Simulation summary

Formula	Case	Functional	Remark	Mean length of the stretching bonds [Å]
α-cristobalite SiO2(101) with a single-silanol density of 4.9 nm⁻²	band of the O-H stretch of OH bonded to Hf and Si (one mode per cell) at the reacting site after the step O-H* + HfCp(NMe2)3 → O-Hf(NMe2)3* + CpH, 1.6 nm² per periodic cell	rev-vdW-DF2	the product may have lower forms	0.979
β-Si3N4(0001) with 6.0 OH and 6.0 NH per nm²	band of the Si-O stretch of OH bonded to Si (the higher in wavenumber of 2 such; one mode per cell), 1.5 nm² cell	PBEsol	-	1.638